{"compound": "hexagonal LaCeBr6", "space_group": "No. 174", "system": "-2% uniaxial strain along [11-20]", "method": "PET-OMat-S (machine-learned potential)", "volume per atom [Å³ per atom]": 31.7}